r2SCAN+rVV10 gives a free-standing (111) film of 5 cation layers cut from monoclinic (P21/c) Hf0.5Zr0.5O2 (Hf and Zr in alternate planes, 2×1 cell, bare) (remark: not checked against measurements) a surface stress along the 14.59 Å cell edge (tensile positive) of 4.61 N/m, a surface stress in the in-plane direction orthogonal to the 14.59 Å edge of the surface cell (positive values tensile) of 1.89 N/m and a magnitude of the surface stress fxy (x along the 14.59 Å cell edge) of 1.42 N/m.